Relaxed structures from a DFT study of these cases:
- the C-N pair (interstitial C and interstitial N) in RuAl (Pm-3m); CsCl type structure, 108-site supercell
- interstitial C in RuAl (Pm-3m); CsCl type structure, 108-site supercell
- interstitial N in RuAl (Pm-3m); CsCl type structure, 108-site supercell

They can include metastable forms, forms that only their symmetry keeps from distorting, and reference structures, such as a clean host or a free molecule. Many lattices were held, and may come from another functional. Learned potentials proposed many of the starting structures, and made any amorphous part.

A supercell with N in place of Al (53 Al, 1 N and 54 Ru atoms), relaxed in r2SCAN:
108
Lattice="8.9484 0 8.9484 0 8.9484 8.9484 -8.9484 0 8.9484" pbc="T T T"
Ru 0 0.002 2.983
Ru 0 2.981 2.983
Al -1.507 1.491 4.49
Al 1.492 1.491 4.475
Ru -0.01 2.993 5.955
Ru 0 5.966 5.968
Ru -5.854 0.112 6.077
Ru -3.094 0.112 6.077
Ru -3.094 2.871 6.077
N -4.474 1.491 7.457
Al -1.354 1.491 7.457
Al 1.501 1.491 7.457
Al 4.474 1.491 7.457
Al -1.507 4.458 7.457
Al 1.492 4.473 7.457
Ru -5.854 0.112 8.837
Ru -3.094 0.112 8.837
Ru -5.854 2.871 8.837
Ru -3.094 2.871 8.837
Ru 0 5.966 8.946
Ru -0.01 2.993 8.959
Ru 2.977 2.989 8.955
Ru -2.973 5.956 8.959
Ru 2.973 5.975 8.959
Ru 0.01 8.938 8.959
Al -7.441 1.491 10.424
Al -1.507 1.491 10.424
Al 1.492 1.491 10.439
Al 4.474 1.491 10.43
Al 7.456 1.491 10.439
Al -4.474 4.458 10.424
Al -1.514 4.452 10.418
Al 1.485 4.48 10.446
Al 4.474 4.473 10.439
Al -1.485 7.451 10.446
Al 1.514 7.479 10.418
Al -4.474 1.491 10.577
Ru 0 0.002 11.931
Ru -5.976 2.993 11.922
Ru -2.973 2.993 11.922
Ru 0 2.981 11.931
Ru 2.973 2.993 11.941
Ru 5.976 2.993 11.941
Ru -5.963 5.966 11.931
Ru -2.985 5.966 11.931
Ru 0 5.966 11.931
Ru 2.985 5.966 11.931
Ru 5.963 5.966 11.931
Ru -2.973 8.938 11.941
Ru 2.973 8.938 11.922
Al 4.474 1.491 13.285
Al -4.474 1.491 13.433
Al -1.492 1.491 13.424
Al 1.507 1.491 13.439
Al -7.463 4.48 13.417
Al -4.474 4.473 13.424
Al -1.485 4.48 13.417
Al 1.514 4.452 13.445
Al 4.474 4.458 13.439
Al 7.435 4.452 13.445
Al -4.474 7.473 13.439
Al -1.514 7.479 13.445
Al 1.485 7.451 13.417
Al 4.474 7.458 13.424
Ru -5.972 2.989 14.908
Ru -2.977 2.989 14.908
Ru 0.01 2.993 14.904
Ru -5.976 5.975 14.904
Ru -2.973 5.975 14.904
Ru 0 5.966 14.916
Ru 2.973 5.956 14.904
Ru 5.976 5.956 14.904
Ru -0.01 8.938 14.904
Ru 2.977 8.942 14.908
Ru 3.094 2.871 15.026
Al -1.501 1.491 16.405
Al 1.354 1.491 16.405
Al -4.474 4.464 16.405
Al -1.492 4.473 16.405
Al 1.507 4.458 16.405
Al 4.474 4.612 16.405
Al -4.474 7.32 16.405
Al -7.441 7.473 16.405
Al -1.507 7.473 16.405
Al 1.492 7.458 16.405
Al 4.474 7.467 16.405
Al 7.456 7.458 16.405
Ru -2.977 2.989 17.903
Ru 0.01 2.993 17.907
Ru -2.973 5.975 17.907
Ru 0 5.966 17.895
Ru 2.973 5.956 17.907
Ru -0.01 8.938 17.907
Ru 2.977 8.942 17.903
Ru 5.972 8.942 17.903
Al -1.485 4.48 19.394
Al 1.514 4.452 19.366
Al -4.474 7.473 19.372
Al -1.514 7.479 19.366
Al 1.485 7.451 19.394
Al 4.474 7.458 19.387
Ru 0 5.966 20.88
Ru -2.973 8.938 20.87
Ru 2.973 8.938 20.889
Al -1.485 7.451 22.365
Al 1.514 7.479 22.393
Ru -2.977 8.942 23.856
Ru 0.01 8.938 23.852

A supercell with N in place of Al (53 Al, 1 N and 54 Ru atoms), relaxed in r2SCAN:
108
Lattice="8.9484 0 8.9484 0 8.9484 8.9484 -8.9484 0 8.9484" pbc="T T T"
Al -1.484 1.491 4.455
Al 1.482 1.491 4.484
Ru -5.892 0.074 6.018
Ru -3.056 0.074 6.018
Ru -3.056 2.909 6.018
Ru -0.035 2.984 5.968
Ru 0 5.966 5.972
N -4.474 1.491 6.13
Al 1.491 4.475 7.444
Al -1.462 1.491 7.49
Al 1.486 1.491 7.453
Al 4.474 1.491 7.462
Al -1.498 4.467 7.475
Ru -5.937 0.029 8.948
Ru -3.012 0.029 8.948
Ru -5.937 2.954 8.948
Ru -3.012 2.954 8.948
Ru 2.974 2.992 8.941
Ru 0 5.966 8.945
Ru -0.002 2.988 8.954
Ru -2.978 5.964 8.954
Ru 2.978 5.967 8.954
Ru 0.002 8.944 8.954
Al -7.459 1.491 10.448
Al -1.489 1.491 10.448
Al 1.489 1.491 10.433
Al 4.474 1.491 10.399
Al 7.459 1.491 10.433
Al -4.474 4.477 10.448
Al -1.504 4.461 10.43
Al 1.479 4.487 10.432
Al 4.474 4.477 10.433
Al -1.479 7.444 10.432
Al 1.504 7.47 10.43
Al -4.474 1.491 10.465
Ru -8.945 2.988 11.932
Ru -5.969 2.986 11.939
Ru -2.979 2.986 11.939
Ru -0.004 2.988 11.932
Ru 2.956 3.009 11.914
Ru 5.992 3.009 11.914
Ru -5.971 5.962 11.932
Ru -2.977 5.962 11.932
Ru 0 5.966 11.932
Ru 2.977 5.969 11.932
Ru -2.956 8.922 11.914
Ru 0.004 8.943 11.932
Ru 2.979 8.945 11.939
Al 4.474 1.491 13.117
Al -4.474 1.491 13.428
Al -1.482 1.491 13.433
Al 1.484 1.491 13.404
Al -7.461 4.479 13.436
Al -4.474 4.484 13.433
Al -1.487 4.479 13.436
Al 1.492 4.474 13.429
Al 4.474 4.482 13.404
Al 7.457 4.474 13.429
Al -4.474 7.449 13.404
Al 4.474 7.447 13.433
Al -1.492 7.457 13.429
Al 1.487 7.453 13.436
Ru -5.969 2.986 14.911
Ru -2.979 2.986 14.911
Ru 0.035 2.984 14.916
Ru 2.982 5.931 14.916
Ru 5.967 5.931 14.916
Ru -5.967 6 14.916
Ru -2.982 6 14.916
Ru 0 5.966 14.92
Ru -0.035 8.947 14.916
Ru 2.979 8.945 14.911
Ru 3.056 2.909 14.966
Al -1.486 1.491 16.401
Al 1.462 1.491 16.438
Al -4.474 4.479 16.401
Al -1.491 4.475 16.392
Al 1.498 4.467 16.423
Al 4.474 4.504 16.438
Al -4.474 7.427 16.438
Al -7.45 7.464 16.423
Al -1.498 7.464 16.423
Al 1.491 7.457 16.392
Al 4.474 7.452 16.401
Al 7.457 7.457 16.392
Ru -2.974 2.992 17.89
Ru 0.002 2.988 17.902
Ru -2.978 5.967 17.902
Ru 0 5.966 17.893
Ru 2.978 5.964 17.902
Ru -0.002 8.944 17.902
Ru 2.974 8.94 17.89
Ru 5.974 8.94 17.89
Al -1.479 4.487 19.38
Al 1.504 4.461 19.378
Al 1.479 7.444 19.38
Al -4.474 7.455 19.396
Al -1.504 7.47 19.378
Al 4.474 7.455 19.382
Ru -2.977 5.969 20.88
Ru 0 5.966 20.88
Ru -2.979 8.945 20.888
Ru -0.004 8.943 20.88
Ru 2.956 8.922 20.863
Al -1.487 7.453 22.385
Al 1.492 7.457 22.378
Ru -2.979 8.945 23.86
Ru 0.035 8.947 23.864

A supercell with N in place of Al (53 Al, 1 N and 54 Ru atoms), relaxed in r2SCAN:
108
Lattice="8.9484 0 8.9484 0 8.9484 8.9484 -8.9484 0 8.9484" pbc="T T T"
Ru -0.001 0.011 2.982
Ru -0.002 2.978 2.98
Al -1.513 1.501 4.501
Al 1.493 1.501 4.476
Ru -5.957 0.009 5.975
Ru -3.014 0 5.966
Ru 2.984 0.001 5.967
Ru -0.015 2.991 5.962
Ru -3.16 2.806 6.191
Al -1.353 1.475 7.441
Al -1.49 4.476 7.445
Al 1.497 1.494 7.46
Al 4.476 1.493 7.459
Al 1.489 4.469 7.458
N -4.056 1.91 7.876
Ru -3.16 0.226 8.772
Ru -5.74 2.806 8.772
Ru -5.966 0 8.918
Ru 0.009 5.974 8.947
Ru 5.971 0.005 8.954
Ru -2.955 3.01 8.976
Ru -0.009 3.003 8.969
Ru 2.987 2.989 8.954
Ru -2.963 5.956 8.969
Ru 2.98 5.964 8.954
Ru -0.001 8.945 8.954
Al -7.43 1.501 10.418
Al -1.49 1.48 10.442
Al 1.489 1.493 10.434
Al 4.475 1.492 10.439
Al 7.458 1.505 10.441
Al -4.486 4.476 10.442
Al 1.493 4.483 10.449
Al 4.488 4.475 10.441
Al -1.483 7.458 10.449
Al 1.505 7.471 10.425
Al -1.431 4.535 10.5
Al -4.49 1.475 10.578
Ru -5.969 2.991 11.916
Ru -2.963 3.003 11.922
Ru 0.009 2.981 11.94
Ru 2.98 2.988 11.93
Ru -2.984 5.974 11.94
Ru 2.994 5.965 11.931
Ru 5.961 5.963 11.929
Ru -2.977 8.945 11.93
Ru 2.968 8.934 11.939
Ru 5.958 2.976 11.971
Ru 0.024 5.989 11.955
Al -4.471 1.494 13.428
Al -1.497 1.493 13.421
Al 1.485 1.481 13.416
Al 4.447 1.464 13.378
Al -7.465 4.472 13.415
Al -4.473 4.469 13.421
Al -1.483 4.483 13.424
Al 1.505 4.46 13.436
Al 4.484 4.453 13.449
Al 7.437 4.455 13.436
Al -4.484 7.45 13.416
Al -1.506 7.471 13.436
Al 1.496 7.461 13.427
Al 4.484 7.459 13.425
Ru -5.968 2.988 14.912
Ru -2.977 2.989 14.919
Ru -0.001 2.988 14.911
Ru 2.983 2.952 14.914
Ru -5.975 5.956 14.905
Ru -2.977 5.964 14.911
Ru -0.001 5.965 14.925
Ru 2.968 5.973 14.899
Ru 5.973 5.95 14.911
Ru 8.943 5.96 14.909
Ru 0.008 8.934 14.899
Al -1.492 1.492 16.406
Al 1.447 1.464 16.378
Al -4.473 4.474 16.406
Al -1.491 4.475 16.419
Al 1.518 4.453 16.415
Al 4.458 4.612 16.389
Al -4.502 7.412 16.378
Al -7.464 7.45 16.395
Al -1.513 7.484 16.415
Al 1.493 7.459 16.415
Al 4.477 7.462 16.408
Al 7.452 7.455 16.407
Ru -2.975 2.991 17.905
Ru 0.04 2.976 17.89
Ru -2.99 6.005 17.89
Ru -0.002 5.963 17.892
Ru 2.98 5.95 17.905
Ru -0.015 8.945 17.905
Ru 2.981 8.946 17.902
Al -1.493 4.472 19.386
Al 1.504 4.455 19.369
Al 1.484 7.449 19.386
Al -4.465 7.484 19.367
Al -1.511 7.47 19.369
Al 4.476 7.455 19.383
Ru -0.006 5.96 20.874
Ru 2.977 5.96 20.874
Ru -2.975 8.945 20.864
Ru -0.005 8.943 20.874
Ru 2.974 8.939 20.87
Al -1.494 7.449 22.363
Al 1.496 7.462 22.376
Ru -2.978 8.946 23.86
Ru -0.009 8.939 23.853

A supercell with N in place of Ru (54 Al, 1 N and 53 Ru atoms), relaxed in r2SCAN:
108
Lattice="8.9484 0 8.9484 0 8.9484 8.9484 -8.9484 0 8.9484" pbc="T T T"
Al -1.491 1.502 4.46
Al 1.488 1.474 4.47
Ru -2.967 0.011 5.966
Ru -2.985 2.982 5.966
Ru 0.005 2.973 5.966
Ru 2.983 2.977 5.966
Al -1.486 4.477 7.449
Al -4.449 1.54 7.482
Al -1.491 1.502 7.471
Al 1.488 1.474 7.461
Al 4.478 1.474 7.461
Al 1.463 4.438 7.485
Ru -5.966 2.982 8.946
Ru 2.983 2.973 8.944
Ru -2.983 5.967 8.949
Ru 0.008 5.973 8.94
Ru -5.966 0.011 8.964
Ru -2.967 2.999 8.964
Ru -0.011 2.979 8.96
Ru 5.977 2.979 8.96
Al -7.471 1.502 10.44
Al -4.46 1.502 10.44
Al -1.491 1.459 10.44
Al 1.477 1.502 10.439
Al 4.488 1.502 10.439
Al 7.457 1.459 10.44
Al -4.482 4.477 10.445
Al -1.491 4.501 10.44
Al 1.499 4.477 10.435
Al 4.466 4.477 10.435
Al 1.485 7.446 10.435
Al -1.491 7.466 10.44
Ru 2.983 0.011 11.915
Ru -5.966 2.973 11.936
Ru -2.971 2.979 11.92
Ru -0.016 2.999 11.915
Ru 2.983 2.982 11.933
Ru 5.981 2.999 11.915
Ru 8.937 2.979 11.92
Ru -2.991 5.973 11.939
Ru 0 5.967 11.931
Ru 2.983 5.97 11.932
Ru 0 8.941 11.931
Ru -5.966 5.974 11.959
Ru -3.013 8.942 11.961
Al -4.47 1.474 13.419
Al -1.492 1.502 13.409
Al 1.467 1.54 13.398
Al 4.499 1.54 13.398
Al -7.485 4.438 13.394
Al -4.446 4.438 13.394
Al -1.497 4.477 13.43
Al 1.486 4.473 13.417
Al 4.48 4.473 13.417
Al 7.462 4.477 13.43
Al -1.496 7.446 13.416
Al 1.495 7.462 13.426
Al 4.471 7.462 13.426
Al -4.519 7.482 13.467
Ru -0.016 0.011 14.914
Ru -2.987 2.973 14.914
Ru 0.002 2.982 14.914
Ru 2.983 2.97 14.914
Ru -5.966 5.826 14.914
Ru -8.921 5.974 14.914
Ru -3.01 5.974 14.914
Ru 0 5.97 14.914
Ru 2.983 5.957 14.914
Ru 5.965 5.97 14.914
N -5.966 7.857 14.914
Ru -0.018 8.943 14.914
Ru 2.983 8.941 14.914
Al -1.492 1.502 16.419
Al 1.467 1.54 16.43
Al -4.446 4.438 16.434
Al -1.497 4.477 16.398
Al 1.486 4.473 16.411
Al 4.48 4.473 16.411
Al -1.496 7.446 16.412
Al 7.461 7.446 16.412
Al -7.413 7.482 16.361
Al -4.519 7.482 16.361
Al 1.495 7.462 16.402
Al 4.471 7.462 16.402
Ru -0.016 2.999 17.913
Ru -5.966 5.974 17.869
Ru -2.991 5.973 17.889
Ru 0 5.967 17.897
Ru 2.983 5.97 17.896
Ru -8.918 8.942 17.867
Ru -3.013 8.942 17.867
Ru 0 8.941 17.897
Ru 2.983 8.943 17.915
Ru 5.966 8.941 17.897
Al -1.491 4.501 19.388
Al 1.499 4.477 19.393
Al -4.468 7.446 19.384
Al 1.485 7.446 19.393
Al 4.48 7.446 19.393
Al -1.491 7.466 19.388
Ru -2.983 5.967 20.879
Ru 0.008 5.973 20.888
Ru -5.966 8.943 20.862
Ru -2.982 8.941 20.879
Ru 0.03 8.942 20.91
Al -1.487 7.446 22.365
Al 1.536 7.482 22.415
Ru -2.965 8.943 23.862

A supercell with N in place of Ru (54 Al, 1 N and 53 Ru atoms), relaxed in r2SCAN:
108
Lattice="8.9484 0 8.9484 0 8.9484 8.9484 -8.9484 0 8.9484" pbc="T T T"
Ru -0.004 0.004 3.001
Ru 2.987 0.004 3
Al -1.495 1.498 4.485
Al 1.493 1.493 4.482
Ru -0.009 0.001 5.966
Ru 2.982 0 5.966
Ru -2.994 2.972 5.966
Ru 0.01 3.015 5.966
Al -1.495 1.498 7.446
Al 1.493 1.493 7.449
Al 4.474 1.491 7.432
Al -4.472 1.494 7.458
Al -1.496 4.47 7.468
Al 1.485 4.469 7.509
Ru -2.995 0.005 8.938
Ru -0.004 0.004 8.93
Ru 2.987 0.004 8.931
Ru 5.962 0.004 8.945
Ru -5.961 2.971 8.938
Ru -2.98 2.985 8.944
Ru 2.987 2.979 8.945
Ru -5.93 0.036 9.012
Ru 8.937 0.027 8.98
Ru -0.007 2.98 8.952
Ru -0.019 5.947 8.991
Ru -2.986 5.959 8.952
Ru 3.01 5.955 8.98
Al -1.508 1.495 10.427
Al 1.483 1.508 10.424
Al 4.501 1.518 10.417
Al -4.471 4.458 10.427
Al -7.465 1.508 10.456
Al -4.448 1.518 10.463
Al 7.441 1.495 10.452
Al -1.503 4.463 10.451
Al 1.501 4.466 10.454
Al 4.478 4.458 10.452
Al -1.5 7.466 10.454
Al 1.488 7.453 10.489
Ru -2.986 0.004 11.935
Ru -0.011 0.027 11.9
Ru 3.019 0.036 11.867
Ru 5.953 0.005 11.942
Ru -5.962 2.979 11.935
Ru -2.979 2.986 11.945
Ru -0.008 2.988 11.928
Ru 2.988 2.971 11.942
Ru 5.968 2.985 11.936
Ru 8.941 2.98 11.927
Ru -5.939 5.955 11.9
Ru -2.978 5.957 11.928
Ru -0.007 5.959 11.947
Ru 2.987 5.961 11.95
Ru 5.963 5.959 11.927
Al -4.475 1.491 13.447
Al -1.492 1.493 13.416
Al 1.488 1.486 13.387
Al 4.477 1.494 13.422
Al -7.464 4.469 13.371
Al -4.472 4.473 13.416
Al -1.493 4.472 13.447
Al 1.486 4.462 13.425
Al 4.481 4.471 13.434
Al 7.453 4.47 13.412
Al -4.479 7.454 13.387
Al -1.504 7.452 13.425
Al 1.494 7.459 13.433
Al 4.476 7.458 13.43
Ru 0.016 2.941 14.914
Ru -5.979 3.019 14.914
Ru -2.982 2.983 14.914
Ru 2.974 2.954 14.914
Ru -8.94 5.974 14.914
Ru -6 5.977 14.914
Ru -3.025 5.982 14.914
Ru -0.003 5.963 14.914
Ru 2.984 5.957 14.914
Ru 5.998 5.975 14.914
N -7.492 7.422 14.914
Ru -3.011 8.94 14.914
Al -1.492 1.493 16.412
Al 1.488 1.486 16.441
Al -4.472 4.473 16.412
Al -1.493 4.472 16.381
Al 1.486 4.462 16.403
Al 4.481 4.471 16.394
Al -4.479 7.454 16.441
Al -1.504 7.452 16.403
Al 1.494 7.459 16.395
Al 4.476 7.458 16.398
Al 7.452 7.45 16.457
Al -7.433 7.481 16.722
Ru -2.979 2.986 17.883
Ru -0.008 2.988 17.9
Ru -2.978 5.957 17.9
Ru -0.007 5.959 17.881
Ru 2.987 5.961 17.878
Al 1.488 7.453 19.339
Al -1.503 4.463 19.377
Al 1.501 4.466 19.374
Al -4.457 7.449 19.404
Al 4.491 7.449 19.372
Al -1.5 7.466 19.374
Ru -0.019 5.947 20.837
Al 1.515 7.481 22.054
Al -1.496 7.45 22.319
Ru -2.947 8.935 23.862
Ru 0.011 8.914 23.862

A supercell with interstitial N (54 Al, 1 N and 54 Ru atoms), relaxed in r2SCAN:
109
Lattice="8.9484 0 8.9484 0 8.9484 8.9484 -8.9484 0 8.9484" pbc="T T T"
Ru 0 0 0
Ru -2.985 0 2.985
Ru -0.027 0 2.989
Ru 2.981 0 2.981
N -4.474 0 4.474
Al -1.486 1.53 4.474
Al 1.482 1.486 4.474
Ru -5.963 0 5.963
Ru -2.985 0 5.963
Ru -0.027 0 5.96
Ru 2.981 0 5.968
Ru 5.968 0 5.968
Ru -2.959 3.027 5.99
Ru 0.002 2.984 5.97
Ru 2.976 2.965 5.972
Ru -0.002 5.964 5.97
Al -4.474 1.53 7.462
Al -1.491 1.498 7.458
Al 1.489 1.475 7.46
Al 4.474 1.486 7.466
Al -1.476 4.487 7.472
Al 1.476 4.461 7.472
Ru -5.96 0 8.922
Ru -2.989 0 8.922
Ru 0 0 8.948
Ru 0 2.971 8.948
Ru 2.978 2.984 8.946
Ru -2.978 5.964 8.946
Ru 0 5.977 8.948
Ru 2.989 0 8.975
Ru 5.96 0 8.975
Ru -2.978 2.984 8.951
Ru 2.978 5.964 8.951
Al -7.46 1.475 10.437
Al -4.474 1.486 10.431
Al -1.489 1.475 10.437
Al 1.491 1.498 10.439
Al 4.474 1.53 10.435
Al 7.458 1.498 10.439
Al -4.474 4.461 10.431
Al -1.476 4.461 10.425
Al 1.476 4.487 10.425
Al 4.474 4.488 10.431
Al -1.491 7.45 10.439
Al 1.489 7.474 10.437
Ru -2.981 0 11.929
Ru 0.027 0 11.937
Ru 2.985 0 11.934
Ru -5.972 2.965 11.925
Ru -2.976 2.965 11.925
Ru -0.002 2.984 11.926
Ru 2.959 3.027 11.907
Ru 5.99 3.027 11.907
Ru -2.959 5.922 11.907
Ru 0.002 5.964 11.926
Ru 2.976 5.983 11.925
Al -4.474 1.488 13.423
Al -1.482 1.486 13.423
Al 1.486 1.53 13.423
Al 4.474 1.823 13.423
Al -4.474 4.421 13.423
Al -7.465 4.461 13.423
Al -1.483 4.461 13.423
Al 1.483 4.488 13.423
Al 4.474 4.527 13.423
Al 7.465 4.488 13.423
Al -4.474 7.126 13.423
Al -1.486 7.418 13.423
Al 1.482 7.463 13.423
Al 4.474 7.461 13.423
Ru 0.027 0 14.908
Ru -2.976 2.965 14.92
Ru -0.002 2.984 14.919
Ru 2.959 3.027 14.938
Ru -5.99 5.922 14.938
Ru -2.959 5.922 14.938
Ru 0.002 5.964 14.919
Ru 2.976 5.983 14.92
Ru 5.972 5.983 14.92
Al -1.489 1.475 16.408
Al 1.491 1.498 16.406
Al -4.474 4.461 16.414
Al -1.476 4.461 16.42
Al 1.476 4.487 16.42
Al 4.474 4.488 16.414
Al -4.474 7.418 16.411
Al -7.458 7.45 16.406
Al -1.491 7.45 16.406
Al 1.489 7.474 16.408
Al 4.474 7.463 16.415
Al 7.46 7.474 16.408
Ru -2.978 2.984 17.894
Ru 0 2.971 17.897
Ru 2.978 2.984 17.899
Ru -2.978 5.964 17.899
Ru 0 5.977 17.897
Ru 2.978 5.964 17.894
Al -1.476 4.487 19.373
Al 1.476 4.461 19.373
Al 4.474 7.418 19.383
Al -4.474 7.463 19.379
Al -1.489 7.474 19.385
Al 1.491 7.45 19.388
Ru 0.002 2.984 20.875
Ru 2.959 5.922 20.855
Ru -2.976 5.983 20.873
Ru -0.002 5.964 20.875
Al 1.486 7.418 22.371
Al -1.482 7.463 22.371

A supercell with interstitial N (54 Al, 1 N and 54 Ru atoms), relaxed in r2SCAN:
109
Lattice="8.9484 0 8.9484 0 8.9484 8.9484 -8.9484 0 8.9484" pbc="T T T"
Ru -0.023 0 2.963
Ru 2.975 0 2.992
N -2.983 0 4.474
Al 1.477 1.484 4.474
Al -1.426 1.557 4.474
Ru -5.942 0 5.986
Ru -0.023 0 5.986
Ru 2.975 0 5.957
Ru -2.983 2.96 5.986
Ru 0.013 2.996 5.971
Ru -2.983 0 6.258
Al 4.466 1.5 7.441
Al 1.491 4.474 7.443
Al 1.486 1.49 7.456
Al -4.54 1.558 7.521
Al -1.425 1.558 7.521
Al -1.493 4.469 7.456
Ru 2.979 0 8.926
Ru 5.966 0 8.933
Ru 2.966 3 8.927
Ru 0.017 5.948 8.927
Ru -5.969 0 8.97
Ru -2.983 0 8.964
Ru 0.003 0 8.97
Ru -2.983 2.986 8.97
Ru 0.017 3 8.97
Ru 2.966 5.948 8.97
Al -7.462 1.49 10.441
Al 1.496 1.49 10.441
Al 4.408 1.558 10.376
Al 7.523 1.558 10.376
Al -4.473 4.479 10.441
Al -1.493 4.479 10.441
Al 4.475 4.469 10.441
Al -1.425 7.391 10.376
Al 1.486 7.458 10.441
Al -4.483 1.5 10.455
Al -1.483 1.5 10.455
Al 1.491 4.474 10.454
Ru 5.966 0 11.639
Ru -2.983 0 11.937
Ru 0.007 0 11.94
Ru 3.006 0 11.911
Ru -5.965 2.982 11.942
Ru -2.983 2.99 11.94
Ru -0.001 2.982 11.942
Ru 2.969 2.996 11.926
Ru 5.966 2.96 11.911
Ru -2.983 5.989 11.911
Ru 0.013 5.952 11.926
Ru 2.984 5.967 11.942
Ru 5.966 5.958 11.94
Al -4.473 1.49 13.423
Al -1.493 1.49 13.423
Al 1.506 1.484 13.423
Al 4.409 1.557 13.423
Al -7.457 4.474 13.423
Al -4.467 4.489 13.423
Al -1.499 4.489 13.423
Al 1.491 4.474 13.423
Al 4.482 4.46 13.423
Al 7.45 4.46 13.423
Al -4.539 7.392 13.423
Al -1.426 7.392 13.423
Al 1.477 7.464 13.423
Al 4.476 7.458 13.423
Ru -2.983 0 14.908
Ru 0.007 0 14.905
Ru -5.965 2.982 14.904
Ru -2.983 2.99 14.905
Ru -0.001 2.982 14.904
Ru 2.969 2.996 14.919
Ru -5.979 5.952 14.919
Ru -2.983 5.989 14.934
Ru 0.013 5.952 14.919
Ru 2.984 5.967 14.904
Ru 5.966 5.958 14.905
Al -1.483 1.5 16.39
Al 1.496 1.49 16.404
Al -4.473 4.479 16.404
Al -1.493 4.479 16.404
Al 1.491 4.474 16.391
Al 4.475 4.469 16.404
Al 4.466 7.448 16.39
Al 7.466 7.448 16.39
Al -7.452 7.458 16.404
Al 1.486 7.458 16.404
Al -4.54 7.391 16.47
Al -1.425 7.391 16.47
Ru 0.003 0 17.875
Ru -2.983 2.986 17.875
Ru 0.017 3 17.875
Ru 2.966 3 17.919
Ru 0.017 5.948 17.919
Ru 2.966 5.948 17.875
Ru -2.983 5.962 17.919
Ru 5.966 5.962 17.875
Al 4.408 7.391 19.324
Al -1.493 4.469 19.39
Al 1.491 4.474 19.403
Al -4.483 7.448 19.404
Al -1.483 7.448 19.404
Al 1.496 7.458 19.39
Ru 0.013 2.996 20.874
Ru -0.001 5.967 20.89
Ru 2.969 5.952 20.874
Al -1.493 7.458 22.371
Al 1.506 7.464 22.371
Ru -0.001 5.967 23.852

A supercell with interstitial C and interstitial N (54 Al, 1 C, 1 N and 54 Ru atoms), relaxed in r2SCAN:
110
Lattice="8.9484 0 8.9484 0 8.9484 8.9484 -8.9484 0 8.9484" pbc="T T T"
Al -1.125 1.493 4.474
Al 1.546 1.481 4.474
Ru 0.043 3.004 5.995
Ru 2.989 2.973 5.982
Ru 0 5.973 5.975
Al -4.508 1.528 7.483
Al -1.457 1.487 7.456
Al 1.503 1.469 7.468
Al 4.479 1.483 7.475
Al -1.471 4.488 7.467
Al 1.481 4.478 7.491
Ru -2.991 0.005 8.897
Ru -2.977 2.977 8.918
Ru -0.005 2.974 8.942
Ru 2.972 2.989 8.942
Ru -2.977 5.966 8.944
Ru -0.019 5.985 8.944
Ru -0.002 8.941 8.947
Ru 5.957 0.005 9
Ru 5.971 2.977 8.979
Al -7.445 1.469 10.429
Al -4.469 1.483 10.422
Al -1.496 1.469 10.429
Al 1.466 1.496 10.414
Al 4.44 1.528 10.414
Al 7.491 1.487 10.441
Al -4.46 4.457 10.424
Al -1.485 4.453 10.411
Al 1.448 4.514 10.396
Al 4.461 4.498 10.42
Al -1.497 7.461 10.442
Al 1.503 7.46 10.417
Ru -5.96 2.973 11.914
Ru -2.974 2.965 11.918
Ru -0.018 2.988 11.918
Ru 5.971 3.031 11.914
Ru 2.894 3.06 11.861
Ru -2.94 5.921 11.892
Ru 5.972 5.95 11.935
Ru -0.002 5.967 11.921
Ru 2.966 5.986 11.915
Ru 0.018 8.916 11.908
Ru 3.015 0.006 11.976
Ru -3.028 8.942 11.989
Al -4.473 1.489 13.423
Al -1.486 1.481 13.423
Al 1.434 1.541 13.423
N 6.027 1.624 13.423
Al 4.201 1.913 13.423
Al -4.467 4.399 13.423
Al -7.455 4.468 13.423
Al -1.485 4.459 13.423
Al 1.458 4.505 13.423
Al 7.519 4.497 13.423
Al 4.418 4.561 13.423
Al -4.454 7.007 13.423
Al -1.461 7.422 13.423
Al 1.497 7.457 13.423
Al 4.477 7.454 13.423
Ru 3.015 0.006 14.869
Ru -2.974 2.965 14.928
Ru -0.018 2.988 14.927
Ru 5.971 3.031 14.931
Ru 5.972 5.95 14.911
Ru -0.002 5.967 14.924
Ru 2.966 5.986 14.93
Ru -3.028 8.942 14.857
Ru 0.018 8.916 14.937
Ru 2.996 8.941 14.924
Ru 5.966 8.947 14.917
Ru 2.894 3.06 14.984
Ru -6 5.919 14.952
Ru -2.94 5.921 14.953
Al -1.496 1.469 16.416
Al 1.466 1.496 16.431
Al -4.46 4.457 16.421
Al -1.485 4.453 16.435
Al 1.448 4.514 16.449
Al 4.461 4.498 16.425
Al -7.469 7.445 16.419
Al -4.474 7.418 16.409
Al -1.497 7.461 16.403
Al 1.503 7.46 16.429
Al 4.492 7.463 16.415
Al 7.44 7.477 16.403
Ru -0.005 2.974 17.903
Ru 2.972 2.989 17.904
Ru -5.96 5.971 17.894
Ru -2.977 5.966 17.902
Ru -0.019 5.985 17.901
Ru 2.988 5.971 17.9
Ru -5.962 8.943 17.862
Ru -0.002 8.941 17.898
Ru 2.986 8.943 17.932
Al -1.471 4.488 19.378
Al 1.481 4.478 19.354
Al 1.479 7.445 19.375
Al 4.475 7.418 19.385
Al -4.456 7.463 19.379
Al -1.508 7.477 19.391
Ru 2.949 5.919 20.841
Ru 0.043 3.004 20.851
Ru 0 5.973 20.87
Ru -5.952 8.941 20.87
Ru -2.982 8.947 20.877
Ru 0.031 8.946 20.88
Al 1.474 7.411 22.371
Al -1.486 7.463 22.371
C 4.334 8.906 22.371
Ru 0.031 8.946 23.862
